{"compound": "La2MoO6", "space_group": "I-42m", "method": "r²SCAN + spin-orbit coupling", "spin splitting ΔE_VB [meV]": 0.00, "SOC-induced conduction-band spin splitting [meV]": 0.00}
{"compound": "C12H14CoN4O6", "space_group": "P-1", "method": "r²SCAN+rVV10", "shear modulus [GPa]": 8.9, "E [GPa]": 23.0, "transverse contraction ratio": 0.29, "density [g cm⁻³]": 1.81, "inverse volume compressibility [GPa]": 14.4, "universal elastic anisotropy (A_U)": 6.3}
{"compound": "Co4AgGa5", "space_group": "P4/mmm", "method": "r²SCAN", "formation energy [eV/atom]": -0.1}
{"compound": "ScBr3", "space_group": "C2/m", "method": "r²SCAN+rVV10 shifted to the HSE06 gap", "direct absorption edge (α = 1 μm⁻¹) [eV]": 4.31, "calculated blueshift of the absorption onset from the bandgap [eV]": 0.26, "direct absorption edge (α = 10 μm⁻¹) [eV]": 4.41, "direct contribution to the absorption coefficient at 589 nm [per μm]": 0.00, "theoretical maximum power conversion efficiency of a 0.5 μm thick solar cell from direct absorption [%]": 0.0}